Simulation summary

* clean Pt(111), ordered monolayer of the carboxylic acid C8H8O2 (R-COOH → RCOO* + ½ H2, R = benzyl), 4.28 molecules per nm², 2 per cell: rev-vdW-DF2 (remark: this kind of calculation missed its lab check) monolayer thickness (from the uncoated surface's top atom to the molecules', not counting H) 6.8 Å
* bare GaN(10-10), ordered monolayer of the carboxylic acid C7H6O2 (R-COOH → RCOO* + H*, R = phenyl, H* on a surface anion), 4.06 molecules per nm², 2 per cell: rev-vdW-DF2 (remark: this kind of calculation missed its lab check) monolayer thickness (from the uncoated surface's top atom to the molecules', not counting H) 6.0 Å